Crystal	Space group	System	Functional	Mean outward shift of the defect site's first shell of neighbours [Å]	Largest shift of a host atom [Å]
CuNb₃	P4/nmm	neutral vacancy on the niobium sublattice (VNb) (next to 5 Cu and 4 Nb), 32 atoms per supercell	r²SCAN	-0.045	0.072
Mo₄S₅Te₃	Pm	neutral antisite tellurium on the sulfur sublattice (TeS) (site 5 of 5), 24 atoms per supercell	r2SCAN+D3(BJ)	0.065	0.116
Ti3InN2	P63/mmc	neutral In-on-Ti antisite (6-fold site), 48-atom cell	r²SCAN	0.066	0.087
C₂MoSi	P1	neutral vacancy on the silicon sublattice (VSi) (site 1 of 3), 24 atoms per supercell	r²SCAN	0.202	0.450
As₂CuPdSr₂	P-6m2	neutral antisite arsenic on the copper sublattice (AsCu), 24 atoms per supercell	r²SCAN	0.232	0.232
S₃Sn₂Tl₂	C2/c	neutral antisite tin on the thallium sublattice (SnTl), 28 atoms per supercell	r²SCAN	-0.104	0.305
AlGa₂N₂P	P6₃mc	neutral vacancy on the aluminum sublattice (VAl), 36 atoms per supercell	r²SCAN	0.391	0.471
Al₄Ca₂PdZn₃	P-4m2	neutral vacancy on the aluminum sublattice (VAl) (site 1 of 3), 30 atoms per supercell	r²SCAN	-0.019	0.085
VInSbF6	P3	neutral F vacancy (2-fold site), 27-atom cell	r2SCAN+rVV10	-0.214	1.046
C₂SnZr₃ MAX phase	-	neutral vacancy on the zirconium sublattice (VZr) (3-fold site), 36 atoms per supercell	r²SCAN	0.168	0.171
BiInN₂Ti₄	P-6m2	neutral antisite bismuth on the titanium sublattice (BiTi) (site 2 of 2), 32 atoms per supercell	r²SCAN	0.265	0.277
In₂SeTe	R-3m	neutral antisite selenium on the tellurium sublattice (SeTe), 28 atoms per supercell	r²SCAN	-0.102	0.103
LaNi6Ge4	P-6m2	neutral Ge vacancy (10-fold site), 33-atom cell	r²SCAN	-0.003	0.249
In2SiS3	P-1	neutral S-on-In antisite (1-fold site), 36-atom cell	rVV10	-1.074	1.491
Sc₂SiZn₃	Fmmm	neutral vacancy on the zinc sublattice (VZn) (site 1 of 2), 36 atoms per supercell	r²SCAN	-0.081	0.204
AgAu₆Sr₂Zn	C2/m	neutral vacancy on the gold sublattice (VAu) (site 2 of 2), 30 atoms per supercell	r²SCAN	-0.087	0.200
Sn4GeSi3	R3m	neutral Si vacancy (next to 4 Si), 32-atom cell	GGA-PBEsol	-0.454	1.458
Ir₂MgO₆	P4₂/mnm	neutral vacancy on the magnesium sublattice (VMg), 36 atoms per supercell	r²SCAN	0.088	0.123
Ga₂Ir₄MgNi	P4/mmm	neutral vacancy on the gallium sublattice (VGa) (site 2 of 2), 32 atoms per supercell	r²SCAN	-0.001	0.049
HfO₈Sn₃	Immm	neutral vacancy on the tin sublattice (VSn) (site 1 of 2), 24 atoms per supercell	GGA-PBEsol	0.156	0.376
C₃Hf₈N₂	C2/m	neutral vacancy on the hafnium sublattice (VHf) (next to 2 C and 1 N), 26 atoms per supercell	r²SCAN	0.081	0.124
PdNiCuIn2	P3m1	neutral Cu-on-Pd antisite (next to 3 Cu, 5 In and 3 Ni), 30-atom cell	r²SCAN	-0.044	0.079
As₄Ca₅P₄	C2/m	neutral vacancy on the calcium sublattice (VCa) (site 2 of 3), 26 atoms per supercell	r²SCAN	-0.012	0.151
Zr5Sn3S	P63/mcm	neutral Sn vacancy, 36-atom cell	r²SCAN	-0.028	0.086
La2Rh4GaSn3	P-4m2	neutral Rh vacancy (site 2 of 3), 30-atom cell	r²SCAN	-0.221	0.271
Ba2Ti2O5	P4/mmm	neutral Ba vacancy (8-fold site), 36-atom cell	r²SCAN	0.047	0.054
InNi₅V	P4/mmm	neutral antisite vanadium on the nickel sublattice (10-fold site), 28 atoms per supercell	r²SCAN	0.045	0.184
Sc4Pd2AuAg	R-3m	neutral Sc-on-Ag antisite, 32-atom cell	r²SCAN	0.085	0.190
Al₇As₇InSb	Cm	neutral vacancy on the arsenic sublattice (VAs) (site 3 of 7), 48 atoms per supercell	r²SCAN	-0.157	0.684
Al₄MnRu₅	P4/mmm	neutral antisite manganese on the aluminum sublattice (MnAl) (site 2 of 2), 40 atoms per supercell	r²SCAN	-0.004	0.030
Fe₅Pt₃	Cmmm	neutral vacancy on the iron sublattice (VFe) (site 3 of 3), 32 atoms per supercell	r²SCAN	-0.040	0.125
AgHf₂Nb	P4/mmm	neutral vacancy on the niobium sublattice (VNb), 32 atoms per supercell	r²SCAN	-0.105	0.105